crystal	symmetry	functional	conduction-band effective mass [m_e]
Ca3GeS4	Pmm2, No. 25	TASK	0.50